formula, space group, system, method, remark, result
[PtCl4(H2O)2] in aqueous solution, -, "oct., spin mult. 1", ωB97M-V/SMD//B3LYP-D4 with no outer waters, -, Pt–Cl Wiberg bond index (min) 0.48; greatest Wiberg index W(Pt–Cl) 0.65; platinum–water Wiberg bond order (WBO) 0.26
bond-breaking step CH3OH* → CH2OH* + hydrogen adatom on rhodium (111) with a preadsorbed CO density of 9.9 nm⁻², -, surface cell area 1.01 nm², RPBE//rev-vdW-DF2, "the barrier may be too high, as the path starts above the reactants' lowest state; any barrier to entering the layer is left out", apparent activation energy relative to the gas-phase reactant 1.36 eV
O⁻ production by DEA to gas-phase GeO2 with GeO as the neutral fragment, -, -, B2GP-PLYP-D3(BJ)//ωB97X-D3(BJ), not checked against measurements, reaction threshold energy from thermochemistry at 0 K 1.58 eV
amorphous In-Ga-Zn oxide (In:Ga:Zn = 3:1:1), -, "O atom (bonded to 2 In and 1 Ga; 2.41 Å from the defect) at interstitial H (charge -1; as a hydroxyl; nearest metals Ga at 2.3 Å, In at 2.5 Å, In at 2.5 Å, In at 2.8 Å and Ga at 2.9 Å)", LAK on r2SCAN geometries, "such values missed their lab check; a learned potential made the glass; it may ionize in a larger cell; metals trap two of the electrons, and in HSE06 such forms are almost never as stable as charge +1; includes a lasting rearrangement of the glass; the sign means little, as η is near 1", ¹⁷O quadrupole coupling constant (C_Q) -4.81 MHz
cubic hafnium(IV) nitride, "I-43d, #220", -, rev-vdW-DF2, -, nearest-neighbour Hf-Hf distance 3.133 Å; shortest Hf-N interatomic distance 2.212 Å; nearest-neighbour N-N distance 2.602 Å
gas-phase dissociative ionization e⁻ + HNEtMe → NHEt + CH3⁺ + 2 e⁻, -, parent molecule: ethylmethylamine, PBE0-D3(BJ)//ωB97X-D3(BJ), -, reaction threshold energy from thermochemistry at 0 K 13.32 eV
amorphous In-Zn oxide (In:Zn = 1:1), -, "In atom (bonded to 5 O; to 6 O without the defect; 2.46 Å from the defect) at an O vacancy holding one H (charge -1; as H on metal; the missing O was bonded to 3 In and 1 Zn; nearest metals In at 1.7 Å, In at 2.3 Å, In at 2.5 Å, In at 2.5 Å and Zn at 3.5 Å)", LAK on r2SCAN geometries, "such values missed their lab check, which had only other elements; a learned potential made the glass; it may ionize in a larger cell; metals trap two of the electrons, and in HSE06 such forms are almost never as stable as charge +1", ¹¹⁵In NQCC (C_Q) -161 MHz
Hf3Ni7, P-1, "r2SCAN structure, axes a < b < c", PBEsol + Boltzmann transport with a constant mean free path, not checked against measurements, "transverse ordinary magnetoresistance Δρ/ρ0 (three-axis mean, B × mean free path = 100 T·nm) 3.6 %; transverse ordinary magnetoresistance Δρ/ρ0 (three-axis mean, B × mean free path = 1000 T·nm) 79 %; ordinary (orbital) longitudinal magnetoresistance averaged over three axes at a field–mean-free-path product of 100 T nm 2.1 %; ordinary (orbital) longitudinal magnetoresistance averaged over three axes at a field–mean-free-path product of 1000 T nm 38 %"
clean Si0.75Ge0.25(001)-2×1, -, "band of the Si-H stretch of SiH bonded to Ge and two Si (one mode per cell) at the reacting site after the step SiH2Cl2(g) → SiHCl2* + H* (at the two atoms of one dimer (bare Si and bare Si)), cell area 2.4 nm²", rev-vdW-DF2, the product may have lower forms, harmonic normal-mode frequency 2082 cm^-1
α-cristobalite SiO2(101) with a surface Si-H density of 4.9 nm⁻², -, "MoOCl4 adsorbed, 1.63 nm² supercell", transition-state theory on HSE06-D3(BJ)//r2SCAN+rVV10, not checked against measurements, activation energy of non-dissociative desorption at 250 °C (Arrhenius) 0.58 eV; log10(k_des/s⁻¹) for molecular desorption at 150 °C 9.8; log10(k_des/s⁻¹) for molecular desorption at 250 °C 11.1; log10(k_des/s⁻¹) for molecular desorption at 350 °C 12.0; log10(k_des/s⁻¹) for molecular desorption at 450 °C 12.6
amorphous InGaZnO4 cooled from the melt at 270 K/ps, -, "O atom (bonded to 1 In, 2 Ga and 2 Zn; 3.69 Å from the defect) at an O vacancy (charge +2; the missing O was bonded to 1 In and 2 Zn; nearest metals Zn at 1.9 Å, Zn at 2.3 Å, In at 2.4 Å, Zn at 3.3 Å and In at 3.3 Å)", r2SCAN meta-GGA, "not checked against measurements; a learned potential made the glass; without the cell's charged background, about 0.2 eV higher per unit of positive charge; with the core hole its sign may differ", "O 1s binding energy shift in the initial-state approximation, relative to the O mean in the pristine film 0.73 eV; defect-induced initial-state shift in the O 1s binding energy of the same atom 0.16 eV"
bare W(110) surface, -, "Cl atom (in Cl4Mo; bonded to Mo, and to W of the surface; one of 2 alike) of the adsorbed product of the step MoCl5 → MoCl4* + Cl*, at a coverage of 0.88/nm²", r2SCAN+rVV10, the product may have lower forms, bonded Cl–Mo distance 2.44 Å; length of the Cl-W bond to the substrate 2.52 Å; Δz above the uppermost heavy atom of the adsorbate-free surface 2.6 Å
Zr2Ni2In, "P4/mbm, #127", cell and coordinates from the r²SCAN meta-GGA, LAK + Boltzmann transport with a constant relaxation time, the same calculation in r2SCAN missed its lab check on Hall coefficients for a constant mean free path; so anisotropic that a polycrystal's value can lie far from the mean, "weak-field ordinary Hall coefficient at 295 K with the magnetic field along the a axis 3.51 ×10⁻¹⁰ m³/C; ordinary Hall resistivity per unit field ρH/B at 295 K for weak B along c (negative for electron-like conduction) 9.71 ×10⁻¹⁰ m³/C; orientation-averaged normal Hall coefficient at 295 K (low field, negative for n-type conduction) 5.58 ×10⁻¹⁰ m³/C"
monoclinic HfO2, P21/c, "interstitial F next to interstitial H, charge +1, spin 1/2, about C1 symmetry, nucleus: Hf with 7 O at 2.07 to 2.20 Å, 2.17 Å from the atom with the most spin", DD-PBE0 on HSE06 geometries, the isotropic part lacks core polarization, isotropic hyperfine coupling constant of ¹⁷⁷Hf -18.2 MHz; dipolar ¹⁷⁷Hf hyperfine coupling constant T (A∥ = a_iso + 2T) -0.76 MHz
monoclinic (P21/c) Hf0.5Zr0.5O2 with Al on 6.25% of the cation sites and W on 3.12% of the cation sites, -, "stress-free, one quasi-random Zr15Hf14Al2WO64 cell", r2SCAN+rVV10, not checked against measurements, orientationally averaged ε∞ 4.73
reaction Nb(CH3O)5(g) + SiH4(g) → Nb(CH3O)4(SiH3)(g) + CH3OH(g), -, -, PW6B95-D3(BJ)//ωB97X-D3(BJ), not checked against measurements, enthalpy barrier at 298 K with respect to the free reactants on the singlet potential energy surface 122.8 kJ mol⁻¹
O(2×2)/Ru(0001) surface with hcp-site O at 1/4 ML coverage, -, "C atom (bonded to 3 H and Si; one of 3 alike) of intact adsorbed trimethyl(pyrrolidino)silane, at a coverage of 0.99/nm²", r2SCAN on r2SCAN+rVV10 geometries, -, ground-state Bader charge of C -0.70 e; range of initial-state C 1s core-level shifts among like atoms (max − min) 0.11 eV
the gas-phase dissociative ionization e⁻ + InH2(NMe2) → InH2⁺ + NMe2 + 2 e⁻, -, -, PBE0-D3(BJ)//ωB97X-D3(BJ), not checked against measurements, reaction threshold energy from thermochemistry at 0 K 9.27 eV
isolated neutral Sc–I diatomic system, -, "ΔE = E_pair − ΣE_atom, lowest electronic state identified", scalar-relativistic MP2, not checked against measurements, interaction energy ΔE_int at 0.25 Å 11318.3 eV; interaction energy ΔE_int at 0.3 Å 7312.4 eV; interaction energy ΔE_int at 0.35 Å 4938.5 eV; interaction energy ΔE_int at 0.4 Å 3473.6 eV; interaction energy ΔE_int at 0.5 Å 1888.4 eV; interaction energy ΔE_int at 0.6 Å 1061.8 eV
gas-phase dissociation Mo(tBu)Cl5⁺ (rearranged) → Mo(tBu)Cl4 + Cl⁺, -, -, ωB97M-V//ωB97X-D3(BJ), not checked against measurements, fragmentation energy at 0 K 8.05 eV
H diffusion along the Σ9 (114)[1-10] symmetric tilt grain boundary in bcc Mo, -, -, r2SCAN meta-GGA, this method missed its lab check, interstitial H migration energy along [1-10] 0.27 eV; interstitial H migration energy along [22-1] 0.99 eV
"Sc-terminated CrB-type ScSi(010) with a flat, clean surface", -, "cut with its top layer 0.58 Å above the next (Si) layer, primitive surface cell", r2SCAN + Boltzmann transport, this method missed its lab check on pure metals, "degree of diffuse electron scattering, 1 - p (0 when purely specular) 0.033; thickness-normalized surface resistivity contribution, Δρ·t per surface, thick film, current-direction average 1.21 μΩ cm nm; surface-scattering contribution to the resistivity–thickness product per surface, thick-film limit, current along [001] 1.38 μΩ cm nm; surface-scattering contribution to the resistivity–thickness product per surface, thick-film limit, current along [100] 1.04 μΩ cm nm; 1 - p, unrelaxed (0 for a specular surface) 0.031; thickness-normalized surface resistivity contribution, Δρ·t per surface, thick film, hypothetical perfectly diffuse surface 36.29 μΩ cm nm"
alpha-aluminum oxide, -, Hf dopant on an Al site (HfAl), DD-RSH-CAM, a further charge may be stable; this method missed its lab check, highest stable defect charge state 1 e
an isolated pair of neutral Fe and As atoms, -, "lowest electronic state found, head-on collision, by centre-of-mass energy", scalar-relativistic LDA, not checked against measurements, turning-point distance for a collision energy of 1 eV 1.600 Å; turning-point distance for a collision energy of 3 eV 1.539 Å; turning-point distance for a collision energy of 10 eV 1.408 Å; turning-point distance for a collision energy of 30 eV 1.226 Å; turning-point distance for a collision energy of 100 eV 0.992 Å; turning-point distance for a collision energy of 300 eV 0.777 Å
first transition state in the aqueous cleavage of the Si-H bond of Si(OH)2F-H by F⁻, -, "3 further explicit waters, etchant at 1 mol/L, associative path; at this point: Si-F forms", ωB97M-V/SMD//B3LYP-D4, -, Wiberg bond index (WBI) for the Si-H bond to the departing group 0.82; IAO-derived charge of the silicon center 1.72 e; IAO atomic charge on the departing H atom -0.25 e; Wiberg bond index of the forming Si–F bond 0.19
amorphous In-Ga-Zn oxide (In:Ga:Zn = 1:3:2), -, "O atom (bonded to 1 In and 2 Ga; 3.91 Å from the defect) at interstitial H (charge +1; as a hydroxyl; nearest metals Zn at 2.2 Å, Zn at 2.4 Å, Ga at 2.4 Å, Zn at 2.5 Å and Zn at 2.5 Å)", HSE06 on r2SCAN geometries, such values missed their lab check; a learned potential made the glass, ¹⁷O quadrupole coupling constant (C_Q) 5.37 MHz
HfCl4 at the β-Si3N4(0001) surface with Cl and NH densities of 6.0 and 6.0 per nm², -, 0.67 intact molecules per nm², rev-vdW-DF2//r2SCAN+rVV10, not checked against measurements, adsorption energy E_ads (negative = exothermic) -0.29 eV
Si adatom on the MnP-type NiSi(101) surface with Si termination, -, surface atoms displaced to the lowest-energy structure found in the as-cut cell, r2SCAN meta-GGA, this method missed its lab check on pure metals' adatoms; a lower path may exist; this form of the face wouldn't be stable in equilibrium, activation energy for migration across [010] 0.82 eV
polar orthorhombic (Pca21) HfO2 with Gd on 6.25% of the cation sites and compensating vacancies on 1.56% of the O sites, -, "(001) layer strained biaxially by -2%, random alloy modelled by a single Hf30Gd2O63 SQS, no domain walls, long axis as 1 and polarization direction as 3, fluorite taken as the nonpolar reference", DFT-LDA, not checked against measurements, C11 456 GPa; C22 400 GPa; C33 421 GPa; C23 152 GPa; C13 157 GPa; C12 208 GPa
"amorphous multicomponent oxide with In, Ga and Zn cations in a mole ratio of 1:1:2", -, "In atom (neighbours O at 2.02, 2.05, 2.10, 2.13 and 2.33 Å; nearest metal Ga at 3.04 Å; 5.16 Å from the defect) at an O vacancy (charge +1; the missing O was bonded to 1 In, 1 Ga and 2 Zn; nearest metals Zn at 1.8 Å, In at 2.0 Å, Zn at 2.3 Å, Ga at 2.5 Å and Zn at 3.2 Å)", HSE06 on r2SCAN geometries, not checked against measurements; a learned potential made the glass; it may ionize in a larger cell; this method's Ga and In couplings were 30 to 70% too small in two measured radicals; the isotropic part lacks core polarization; this form is never the stable one in HSE06, isotropic hyperfine interaction with the indium-115 nucleus 98.0 MHz; principal value of A(¹¹⁵In) with the smallest magnitude 96.0 MHz; A_mid(¹¹⁵In) (hyperfine principal value of intermediate magnitude) 96.0 MHz; largest-magnitude principal value of the ¹¹⁵In hyperfine tensor 103 MHz
gas-phase dissociative electron attachment e⁻ + W(C2Me2)(CO)4 → W(CO)4⁻ + MeC≡CMe, -, C2Me2: 2-butyne, r2SCAN-D4//ωB97X-D3(BJ), not checked against measurements, reaction threshold energy from thermochemistry at 0 K 0.32 eV
reaction of H3PO4 with Si(NH2)3–N(CH3)2 (model compound for SiCN) that cleaves the Si–N linkage in aqueous solution, -, "associative pathway, 3 additional explicit waters, etchant concentration 1 mol/L", r2SCAN-D4/SMD//B3LYP-D4, "this method missed its lab check; the change with temperature is unreliable; probably overstates the barrier, as another protonated group would leave first; ωB97M-V's Si-N barriers are far below those from measured etch rates", log10 of the Eyring rate constant per bond (s⁻¹) at 80 °C and 1 M etchant 5.8; log10 of the Eyring rate constant per bond (s⁻¹) at 160 °C and 1 M etchant 7.2